Calculated properties

| crystal | system | method | remark | result |
|---|---|---|---|---|
| amorphous oxide of In and Zn in the atomic ratio 5:1 | O atom (bonded to 4 In; 3.91 Å from the defect) at interstitial H (charge -1; as a hydroxyl; nearest metals Zn at 2.5 Å, Zn at 2.6 Å, In at 2.7 Å, In at 2.7 Å and In at 2.8 Å) | HSE06 on r²SCAN geometries | such values missed their lab check; a learned potential made the glass; it may ionize in a larger cell; metals trap two of the electrons, and in HSE06 such forms are almost never as stable as charge +1 | ¹⁷O NMR quadrupolar coupling parameter C_Q 2.69 MHz |
| amorphous phase of In-Ga-Zn-O with 2:1:3 cation stoichiometry | O atom (bonded to 2 In and 2 Ga at 1.85 to 2.50 Å), defect-free, quenched sample 6 | HSE06 on r²SCAN geometries | such values missed their lab check; a learned potential made the glass; the sign means little, as η is near 1 | ¹⁷O NMR quadrupolar coupling parameter C_Q -3.63 MHz |
| amorphous oxide of In and Zn in the atomic ratio 2:1 | O atom (bonded to 3 In; 3.69 Å from the defect) at interstitial H (charge -1; as a hydroxyl; nearest metals In at 2.6 Å, In at 2.8 Å, In at 2.8 Å, In at 2.8 Å and In at 3.2 Å) | DFT-r2SCAN | such values missed their lab check; a learned potential made the glass; it may ionize in a larger cell; metals trap two of the electrons, and in HSE06 such forms are almost never as stable as charge +1; includes a lasting rearrangement of the glass | ¹⁷O NMR quadrupolar coupling parameter C_Q 4.74 MHz; quadrupole asymmetry parameter η 0.35 |
| amorphous oxide of Ga and Zn in the atomic ratio 2:1 | O atom (bonded to 2 Ga and 1 Zn; 2.77 Å from the defect) at interstitial H (charge +1; as a hydroxyl; nearest metals Zn at 2.3 Å, Ga at 2.4 Å, Zn at 2.5 Å, Ga at 2.7 Å and Ga at 3.2 Å) | DFT-r2SCAN | such values missed their lab check; a learned potential made the glass; includes a lasting rearrangement of the glass | ¹⁷O NMR quadrupolar coupling parameter C_Q 5.58 MHz; quadrupole asymmetry parameter η 0.13 |
| amorphous In-Ga-Zn oxide (In:Ga:Zn = 10:1:1) | O atom (bonded to 3 In at 2.07 to 2.17 Å), defect-free, quenched sample 7 | HSE06 on r²SCAN geometries | such values missed their lab check; a learned potential made the glass | ¹⁷O NMR quadrupolar coupling parameter C_Q 5.60 MHz |
| amorphous phase of In-Ga-Zn-O with 1:4:1 cation stoichiometry | O atom (bonded to 1 In, 1 Ga and 1 Zn at 1.80 to 2.39 Å), defect-free, quenched sample 8 | HSE06 on r²SCAN geometries | such values missed their lab check; a learned potential made the glass; the sign means little, as η is near 1 | ¹⁷O NMR quadrupolar coupling parameter C_Q 5.36 MHz |
| amorphous phase of In-Ga-Zn-O with 3:2:1 cation stoichiometry | O atom (bonded to 2 In and 1 Ga; 2.32 Å from the defect) at interstitial H (charge -1; as H on metal; nearest metals Ga at 1.7 Å, Zn at 1.7 Å, Ga at 2.4 Å, In at 2.9 Å and In at 2.9 Å) | LAK on r²SCAN geometries | such values missed their lab check; a learned potential made the glass; usually not the lowest form at this charge | ¹⁷O NMR quadrupolar coupling parameter C_Q 5.38 MHz |
| amorphous phase of In-Ga-Zn-O with 5:1:3 cation stoichiometry | O atom (bonded to 2 In and 2 Zn; 2.88 Å from the defect) at an O vacancy with one H 3.8 Å away (charge -1; as H on metal; the missing O was bonded to 1 Ga and 2 Zn; the metals nearest to the vacant site are In at 1.6 Å, In at 1.8 Å, Zn at 1.9 Å, Zn at 3.5 Å and In at 3.6 Å) | LAK on r²SCAN geometries | such values missed their lab check; a learned potential made the glass; it may ionize in a larger cell; metals trap two of the electrons, and in HSE06 such forms are almost never as stable as charge +1 | ¹⁷O NMR quadrupolar coupling parameter C_Q 1.80 MHz |